MnSi₄Sn₂V₂ in C2 by PBEsol => theoretical density 6.470 g/cc, average nearest-neighbour interatomic distance 2.520 Å, cell length a 4.672 Å, b 8.370 Å, c-axis length 6.649 Å, β (conventional cell) 90.37 degrees
HfNbSi₂TaW in Cm by r²SCAN => theoretical density 11.84 g/cc, average nearest-neighbour interatomic distance 2.603 Å, mean separation ⟨d⟩ between tantalum and its 15 closest neighbors 3.028 Å, mean separation ⟨d⟩ between niobium and its 15 closest neighbors 3.027 Å